Relaxed structures from a DFT study of W on Si's site at the C core of the 90° Shockley partial in SiC (F-43m)

They can include metastable forms and reference structures, such as a clean host or a free molecule. Learned potentials proposed many of the starting structures, and made any amorphous part.

The defect in the dipole's cell (C288Si287W, charge -1, net moment 1 μB), relaxed in r2SCAN:
576
Lattice="15.0888 -15.1411 0.0158 16.9147 15.1411 -0.0209 0 0 12.3218" pbc="T T T"
C 15.712 -12.927 0.023
Si 17.459 -12.289 0.02
C 12.064 -10.404 0.019
C 17.395 -10.403 0.012
Si 13.842 -9.774 0.016
C 8.449 -7.87 0.019
C 13.826 -7.878 0.011
Si 15.609 -7.254 0.008
Si 10.246 -7.231 0.008
C 15.641 -5.364 0.005
Si 22.663 -4.831 0.008
Si 6.6 -4.694 0.015
Si 12.091 -4.71 0.003
C 27.808 -2.873 0.037
C 6.524 -2.803 0.012
C 12.194 -2.819 0
Si 2.871 -2.196 0.021
Si 14.033 -2.195 0.001
C 2.618 -0.309 0.043
C 14.294 -0.312 0.001
C 29.327 -0.322 0.008
Si 0.811 0.321 0.021
Si 27.488 0.284 0.047
Si 6.053 0.359 0.023
C 16.284 2.212 -0.006
C 27.275 2.191 0.017
Si 23.569 2.759 0.03
Si 29.049 2.835 0.008
Si 12.828 2.902 -0.003
C 18.16 4.731 -0.003
C 23.565 4.692 0.01
C 12.869 4.768 0.001
Si 19.96 5.347 0
Si 25.367 5.344 0.008
Si 14.632 5.383 -0.001
C 9.339 7.239 -0.009
C 19.97 7.249 0.001
C 14.635 7.261 0.004
Si 11.099 7.863 0.013
Si 16.4 7.892 0
Si 21.759 7.886 0.006
C 11.067 9.728 0.034
C 16.36 9.779 0.002
C 21.732 9.789 0
Si 12.807 10.39 0.016
Si 18.124 10.41 -0.001
C 18.028 12.299 -0.003
Si 14.444 12.929 0.006
Si 24.399 -2.402 0.056
C 24.434 -0.589 0.091
Si 10.915 0.503 0.137
Si 8.816 0.505 1.168
C 20.033 -10.372 1.532
C 16.49 -7.888 1.548
C 21.775 -7.89 1.534
Si 18.258 -7.258 1.544
Si 23.546 -7.295 1.545
C 18.28 -5.381 1.542
C 23.533 -5.449 1.549
C 12.969 -5.343 1.549
Si 20.053 -4.771 1.541
Si 9.367 -4.657 1.512
Si 14.772 -4.725 1.546
C 20.124 -2.898 1.535
C 14.877 -2.834 1.546
C 9.409 -2.729 1.451
Si 21.897 -2.304 1.55
Si 16.696 -2.204 1.535
Si 11.338 -2.148 1.527
C 22.159 -0.455 1.524
C 16.938 -0.319 1.522
Si 18.779 0.299 1.494
Si 30.176 0.317 1.547
C 3.264 2.226 1.542
C 13.65 2.223 1.537
C 18.974 2.193 1.521
C 8.452 2.318 1.467
Si 20.819 2.786 1.522
Si 4.985 2.9 1.522
Si 10.203 2.948 1.523
Si 15.43 2.852 1.535
C 15.498 4.74 1.538
C 20.859 4.7 1.534
C 26.284 4.717 1.547
C 10.223 4.796 1.535
Si 6.699 5.397 1.507
Si 11.991 5.387 1.539
Si 17.28 5.368 1.536
C 11.987 7.251 1.548
C 17.292 7.26 1.54
C 22.673 7.251 1.547
Si 13.745 7.886 1.543
Si 19.073 7.889 1.54
C 13.706 9.763 1.547
C 19.04 9.787 1.54
Si 15.456 10.406 1.542
Si 20.82 10.43 1.54
C 15.363 12.29 1.538
Si 17.103 12.934 1.536
C 16.894 14.825 1.535
C 13.059 -12.926 1.566
Si 14.818 -12.294 1.564
C 14.744 -10.403 1.557
Si 11.155 -9.776 1.561
Si 16.509 -9.773 1.553
C 11.144 -7.864 1.552
Si 7.549 -7.227 1.562
Si 12.938 -7.242 1.552
C 7.551 -5.293 1.551
Si 25.273 -4.798 1.602
C 3.824 -2.814 1.563
Si 26.924 -2.22 1.595
Si 5.609 -2.145 1.574
C 26.717 -0.371 1.6
C 5.339 -0.258 1.62
C 11.757 -0.297 1.588
Si 3.482 0.341 1.574
Si 13.501 0.331 1.555
C 24.503 2.204 1.586
Si 26.338 2.791 1.565
Si 22.668 5.321 1.555
C 25.214 -2.923 1.654
W 24.316 0.152 1.763
C 9.093 -0.276 2.895
Si 8.6 -2.102 3.024
Si 21.378 0.239 3.008
Si 7.582 2.945 3.017
C 7.583 4.798 3.042
C 15.72 -12.926 3.104
Si 17.468 -12.288 3.102
C 12.07 -10.4 3.101
C 17.399 -10.405 3.092
Si 13.846 -9.772 3.097
Si 19.152 -9.765 3.083
C 8.447 -7.874 3.1
C 13.829 -7.878 3.091
C 19.13 -7.895 3.082
Si 15.61 -7.253 3.088
Si 20.894 -7.282 3.077
Si 10.241 -7.222 3.088
C 15.643 -5.365 3.085
C 20.895 -5.431 3.081
C 10.257 -5.295 3.075
Si 22.661 -4.857 3.088
Si 12.081 -4.699 3.088
Si 17.427 -4.737 3.081
Si 6.652 -4.636 3.097
C 22.656 -3.043 3.09
C 17.525 -2.852 3.077
C 27.841 -2.887 3.107
C 12.162 -2.801 3.096
C 6.645 -2.668 3.097
Si 2.865 -2.198 3.098
Si 14.022 -2.188 3.088
Si 19.318 -2.229 3.071
C 2.629 -0.308 3.099
C 14.294 -0.305 3.107
C 19.546 -0.345 3.057
C 29.37 -0.319 3.095
Si 0.828 0.323 3.09
Si 10.866 0.348 3.091
Si 16.105 0.323 3.078
Si 27.532 0.298 3.069
C 21.684 2.143 3.077
C 11.018 2.238 3.058
C 16.289 2.213 3.071
C 27.289 2.201 3.101
C 5.826 2.349 3.073
Si 23.561 2.73 3.145
Si 18.097 2.836 3.063
Si 29.058 2.842 3.088
Si 12.793 2.858 3.072
C 12.848 4.739 3.077
C 18.165 4.734 3.071
C 23.567 4.673 3.112
Si 25.369 5.338 3.089
Si 9.346 5.4 3.07
Si 14.621 5.368 3.077
Si 19.966 5.352 3.072
C 9.339 7.251 3.076
C 14.628 7.251 3.08
C 19.98 7.262 3.077
Si 11.104 7.863 3.087
Si 16.396 7.886 3.079
Si 21.775 7.902 3.082
C 11.082 9.72 3.104
C 16.357 9.774 3.08
C 21.763 9.829 3.079
Si 12.821 10.382 3.091
Si 18.122 10.408 3.079
C 18.024 12.297 3.076
Si 14.466 12.931 3.081
Si 6.016 0.498 3.222
Si 24.329 -2.346 3.274
C 23.803 -0.59 3.85
Si 8.108 0.509 4.254
C 22.273 -0.519 4.436
Si 14.821 -12.295 4.647
C 14.744 -10.404 4.639
C 20.033 -10.368 4.633
Si 11.157 -9.774 4.638
Si 16.51 -9.773 4.633
C 11.143 -7.866 4.629
C 16.49 -7.887 4.629
C 21.779 -7.887 4.618
Si 18.259 -7.258 4.623
Si 23.549 -7.288 4.633
Si 7.546 -7.229 4.639
Si 12.937 -7.244 4.629
C 18.281 -5.382 4.622
C 23.546 -5.438 4.637
C 7.549 -5.298 4.637
C 12.969 -5.348 4.624
Si 20.054 -4.774 4.618
Si 9.364 -4.66 4.627
Si 14.772 -4.728 4.624
C 20.119 -2.907 4.617
C 3.807 -2.833 4.632
C 14.878 -2.84 4.622
C 9.401 -2.732 4.622
Si 21.888 -2.341 4.608
Si 26.968 -2.264 4.641
Si 16.691 -2.204 4.615
Si 5.574 -2.146 4.635
C 26.771 -0.373 4.599
C 16.928 -0.319 4.615
Si 13.437 0.342 4.644
Si 18.735 0.308 4.589
Si 30.202 0.317 4.624
C 3.258 2.227 4.632
C 13.639 2.224 4.616
C 18.955 2.201 4.605
C 8.442 2.318 4.551
Si 15.428 2.848 4.611
Si 20.789 2.809 4.599
Si 26.357 2.813 4.646
Si 4.982 2.906 4.626
Si 10.198 2.901 4.596
C 15.495 4.738 4.616
C 20.848 4.715 4.615
C 26.288 4.721 4.63
C 10.219 4.766 4.605
Si 22.657 5.333 4.633
Si 6.702 5.396 4.593
Si 11.985 5.376 4.618
Si 17.279 5.364 4.613
C 11.985 7.243 4.625
C 17.29 7.256 4.618
C 22.668 7.256 4.625
Si 13.746 7.876 4.622
Si 19.071 7.884 4.618
C 13.712 9.749 4.625
C 19.036 9.779 4.618
Si 15.46 10.4 4.623
Si 20.814 10.42 4.618
C 15.372 12.287 4.621
Si 17.113 12.933 4.62
C 16.924 14.826 4.621
C 13.061 -12.928 4.653
Si 25.304 -4.828 4.671
C 25.293 -2.987 4.719
Si 11.294 -2.151 4.651
C 5.165 -0.284 4.689
C 11.575 -0.267 4.694
Si 3.421 0.333 4.659
C 24.576 2.132 4.717
Si 25.005 0.235 4.953
C 7.827 -0.285 5.965
Si 21.476 0.245 6.021
Si 19.322 -2.225 6.142
Si 8.318 -2.137 6.097
C 19.604 -0.343 6.094
Si 16.09 0.324 6.146
Si 27.572 0.264 6.132
C 21.688 2.151 6.12
Si 18.086 2.84 6.145
Si 7.591 2.931 6.104
C 7.582 4.785 6.127
Si 9.348 5.383 6.144
C 15.72 -12.925 6.19
Si 17.465 -12.285 6.184
C 12.06 -10.41 6.182
C 17.4 -10.398 6.175
Si 13.841 -9.776 6.178
Si 19.152 -9.745 6.166
C 8.443 -7.877 6.181
C 13.824 -7.88 6.172
C 19.138 -7.873 6.163
Si 15.608 -7.254 6.169
Si 20.908 -7.259 6.158
Si 10.241 -7.237 6.169
C 15.64 -5.364 6.166
C 20.926 -5.389 6.16
C 10.27 -5.324 6.154
Si 22.701 -4.793 6.173
Si 6.599 -4.694 6.176
Si 12.088 -4.713 6.164
Si 17.427 -4.736 6.16
C 22.753 -2.913 6.169
C 27.847 -2.913 6.182
C 6.523 -2.803 6.173
C 12.191 -2.821 6.162
C 17.525 -2.848 6.157
Si 2.875 -2.197 6.185
Si 14.029 -2.195 6.161
C 2.628 -0.31 6.212
C 14.289 -0.312 6.162
C 29.374 -0.334 6.164
Si 0.828 0.322 6.194
Si 6.052 0.359 6.185
C 16.28 2.213 6.153
C 27.277 2.163 6.186
C 5.878 2.253 6.15
C 11.075 2.346 6.152
Si 23.546 2.751 6.195
Si 29.052 2.833 6.174
Si 12.828 2.901 6.156
C 18.157 4.733 6.155
C 23.553 4.682 6.176
C 12.869 4.767 6.159
Si 19.956 5.35 6.156
Si 25.355 5.333 6.166
Si 14.632 5.382 6.159
C 9.342 7.234 6.152
C 14.635 7.259 6.164
C 19.968 7.251 6.161
Si 11.105 7.849 6.172
Si 16.401 7.889 6.161
Si 21.757 7.885 6.164
C 11.083 9.707 6.196
C 16.361 9.775 6.164
C 21.73 9.789 6.16
Si 12.825 10.36 6.168
Si 18.126 10.408 6.161
C 18.032 12.296 6.162
Si 14.471 12.912 6.163
Si 24.524 -2.322 6.296
Si 10.916 0.501 6.298
C 25.069 -0.506 6.762
Si 8.816 0.504 7.328
C 26.585 -0.491 7.525
C 9.408 -2.73 7.612
C 22.131 -0.388 7.607
C 8.452 2.316 7.628
C 13.059 -12.932 7.729
Si 14.819 -12.295 7.727
C 14.742 -10.405 7.718
C 20.034 -10.371 7.694
Si 11.133 -9.802 7.72
Si 16.509 -9.772 7.714
C 11.13 -7.883 7.713
C 16.491 -7.886 7.708
C 21.776 -7.89 7.695
Si 12.929 -7.252 7.712
Si 18.261 -7.253 7.704
Si 23.547 -7.302 7.704
Si 7.545 -7.229 7.721
C 23.54 -5.458 7.708
C 12.963 -5.351 7.71
C 18.287 -5.373 7.7
C 7.549 -5.294 7.712
Si 20.062 -4.758 7.697
Si 9.366 -4.659 7.673
Si 14.768 -4.729 7.706
C 20.137 -2.877 7.687
C 3.824 -2.815 7.727
C 14.871 -2.836 7.706
Si 21.911 -2.279 7.688
Si 26.958 -2.328 7.726
Si 16.688 -2.205 7.695
Si 5.609 -2.145 7.737
Si 11.336 -2.149 7.689
C 16.926 -0.319 7.683
Si 3.486 0.341 7.741
Si 13.501 0.33 7.718
Si 18.751 0.307 7.651
Si 30.175 0.313 7.708
C 3.266 2.227 7.706
C 13.65 2.222 7.699
C 18.961 2.197 7.681
Si 26.269 2.725 7.717
Si 20.798 2.798 7.679
Si 4.987 2.901 7.684
Si 10.204 2.945 7.684
Si 15.43 2.852 7.697
C 15.497 4.74 7.7
C 20.85 4.707 7.695
C 26.246 4.669 7.704
C 10.223 4.791 7.696
Si 22.657 5.329 7.715
Si 6.7 5.397 7.668
Si 11.992 5.38 7.7
Si 17.28 5.367 7.698
C 11.99 7.24 7.71
C 17.291 7.259 7.702
C 22.668 7.255 7.706
Si 13.747 7.878 7.707
Si 19.073 7.888 7.702
C 13.71 9.754 7.714
C 19.04 9.785 7.704
Si 15.459 10.398 7.707
Si 20.82 10.429 7.701
C 15.367 12.283 7.706
Si 17.106 12.93 7.702
C 16.891 14.822 7.704
Si 25.289 -4.847 7.767
C 25.261 -3.009 7.84
C 5.341 -0.259 7.784
C 11.756 -0.298 7.75
C 24.376 2.108 7.784
Si 23.881 0.229 7.951
C 9.093 -0.276 9.056
Si 19.151 -9.765 9.244
C 19.13 -7.894 9.242
Si 15.607 -7.257 9.248
Si 20.893 -7.282 9.237
Si 10.237 -7.228 9.249
C 15.641 -5.367 9.244
C 20.895 -5.427 9.237
C 10.256 -5.299 9.235
Si 22.662 -4.859 9.237
Si 12.079 -4.701 9.25
Si 17.426 -4.737 9.239
C 22.662 -3.037 9.22
C 17.524 -2.851 9.233
Si 19.315 -2.228 9.225
Si 8.6 -2.103 9.186
C 19.537 -0.34 9.206
C 29.273 -0.332 9.208
Si 16.105 0.324 9.245
Si 21.335 0.256 9.158
Si 27.398 0.266 9.177
C 21.661 2.15 9.241
C 11.018 2.237 9.22
C 16.289 2.212 9.236
C 27.247 2.168 9.237
C 5.827 2.347 9.235
Si 18.095 2.836 9.231
Si 29.035 2.821 9.237
Si 7.582 2.943 9.177
Si 12.794 2.857 9.235
C 12.849 4.737 9.241
C 18.164 4.733 9.236
C 7.583 4.795 9.202
Si 25.354 5.332 9.248
Si 9.345 5.394 9.23
Si 14.621 5.367 9.241
Si 19.964 5.351 9.24
C 9.339 7.243 9.236
C 14.627 7.251 9.248
C 19.979 7.261 9.241
Si 16.395 7.885 9.244
Si 21.773 7.904 9.244
C 16.355 9.773 9.247
C 21.762 9.829 9.24
Si 18.121 10.406 9.243
C 18.022 12.295 9.242
Si 14.452 12.92 9.239
C 15.719 -12.927 9.266
Si 17.467 -12.289 9.264
C 12.053 -10.418 9.258
C 17.397 -10.405 9.253
Si 13.836 -9.782 9.256
C 8.443 -7.879 9.259
C 13.823 -7.886 9.251
Si 6.652 -4.636 9.259
C 27.831 -2.894 9.282
C 12.162 -2.803 9.258
C 6.646 -2.669 9.259
Si 2.864 -2.199 9.262
Si 14.021 -2.189 9.25
C 2.624 -0.308 9.263
C 14.294 -0.306 9.271
Si 0.819 0.322 9.255
Si 10.866 0.348 9.252
Si 23.53 2.768 9.309
C 23.547 4.69 9.272
Si 11.107 7.842 9.253
C 11.087 9.689 9.273
Si 12.817 10.367 9.26
Si 24.344 -2.358 9.363
Si 6.017 0.498 9.384
C 23.826 -0.523 9.713
Si 8.109 0.509 10.416
C 22.308 -0.529 10.52
Si 21.889 -2.354 10.743
C 8.442 2.318 10.713
C 13.042 -12.933 10.8
Si 14.81 -12.301 10.802
C 14.738 -10.409 10.797
C 20.03 -10.37 10.793
Si 11.155 -9.776 10.799
Si 16.505 -9.777 10.793
C 11.142 -7.867 10.789
C 16.486 -7.89 10.788
C 21.774 -7.893 10.777
Si 18.255 -7.261 10.782
Si 23.543 -7.296 10.789
Si 7.546 -7.228 10.8
Si 12.937 -7.245 10.79
C 18.277 -5.383 10.78
C 23.531 -5.449 10.791
C 7.549 -5.297 10.797
C 12.97 -5.349 10.784
Si 20.05 -4.778 10.775
Si 25.287 -4.84 10.817
Si 9.364 -4.66 10.787
Si 14.773 -4.729 10.785
C 25.25 -2.999 10.843
C 20.116 -2.904 10.764
C 3.806 -2.833 10.794
C 14.881 -2.84 10.783
C 9.402 -2.732 10.783
Si 26.924 -2.256 10.814
Si 11.294 -2.151 10.813
Si 16.696 -2.205 10.778
Si 5.574 -2.146 10.796
C 26.7 -0.359 10.774
C 16.94 -0.32 10.778
Si 3.42 0.332 10.819
Si 13.438 0.342 10.807
Si 18.752 0.306 10.764
Si 30.132 0.313 10.774
C 3.257 2.226 10.792
C 13.639 2.224 10.779
C 18.958 2.199 10.774
C 24.557 2.16 10.837
Si 15.428 2.848 10.775
Si 20.792 2.801 10.779
Si 26.345 2.817 10.801
Si 4.981 2.905 10.786
Si 10.198 2.901 10.758
C 15.496 4.737 10.779
C 20.849 4.711 10.784
C 26.285 4.722 10.785
C 10.218 4.766 10.767
Si 22.655 5.343 10.799
Si 6.699 5.392 10.753
Si 11.985 5.374 10.784
Si 17.28 5.364 10.778
C 11.985 7.24 10.795
C 17.29 7.256 10.782
C 22.667 7.262 10.788
Si 13.743 7.88 10.79
Si 19.072 7.884 10.782
C 13.704 9.758 10.799
C 19.036 9.778 10.781
Si 15.453 10.405 10.788
Si 20.814 10.42 10.78
C 15.356 12.294 10.786
Si 17.1 12.934 10.781
C 16.88 14.826 10.769
C 5.165 -0.284 10.85
C 11.575 -0.267 10.855
Si 24.912 0.281 10.913
C 7.827 -0.284 12.126
Si 21.574 0.22 12.236
Si 19.146 -9.752 12.326
C 19.128 -7.884 12.323
Si 20.895 -7.275 12.318
C 20.899 -5.415 12.319
C 10.273 -5.32 12.315
Si 17.428 -4.737 12.322
C 22.669 -2.986 12.318
C 17.532 -2.85 12.317
Si 19.335 -2.228 12.308
Si 8.319 -2.137 12.258
C 19.644 -0.351 12.257
Si 16.098 0.322 12.31
C 21.721 2.136 12.293
C 5.877 2.253 12.31
C 11.075 2.347 12.313
Si 18.091 2.837 12.313
Si 7.591 2.932 12.265
C 7.581 4.786 12.288
Si 9.346 5.386 12.306
